HISS+SOC predicts that the (10-10) facet of K<sub>4</sub>ZnSb<sub>2</sub> (R-3m) (6.9 Å thick film) has a vacuum work function of 2.8 eV.
GGA-PBEsol predicts that a neutral Mg vacancy (V<sub>Mg</sub>) in SrMg<sub>2</sub>Ir<sub>4</sub>Si<sub>4</sub> (I-42m) (cell size N<sub>atoms</sub> = 33) has an average outward breathing displacement of the defect's nearest neighbours of -0.018 Å and a maximum host-atom displacement Δr<sub>max</sub> of 0.167 Å.
GAM gives La<sub>2</sub>Au<sub>3</sub>CuAl<sub>4</sub> (P-4m2) an atomic volume of 21 Å3/atom.
HSE gives the (110) facet of In<sub>2</sub>SnS (I-42d) (8.8 Å thick film) an IP of 4.9 eV.
evGW0@r2SCAN gives a Sb substitutional on Nb (Sb<sub>Nb</sub>) in ilmenite-type LiNbO<sub>3</sub> (R-3) (1/8 substitution) a theoretical largest gap near E<sub>F</sub> of 5.840 eV and a theoretical HOMO-LUMO gap of 5.840 eV. In experiments on undoped LiNbO3 (R3c), the band gap is 4.0 eV (approximate).
HSE gives SrPdAg<sub>4</sub> (F-43m) (remark: doubtful: the average over energy may be far from the value at the Fermi level itself, and can even change the other way) a density of states within about 0.4 eV of the Fermi energy of 0.251 states/eV per atom.
r2SCAN+D3(BJ) gives a 2D form of Sr<sub>2</sub>CaI<sub>6</sub> (C2/m) (1L) a cleaving energy of 0.2 J/m².
r²SCAN gives ordered Pd<sub>5</sub>Zn<sub>0.25</sub>Cd<sub>0.75</sub> (I4/mmm) a density of 11.36 g cm⁻³, an average nearest-neighbor distance of 2.754 Å, an a of 5.693 Å, a cell length c of 22.82 Å, a mean interatomic distance between zinc and its 12 nearest neighbouring atoms of 2.784 Å and a mean interatomic distance between cadmium and its 12 nearest neighbouring atoms of 2.807 Å.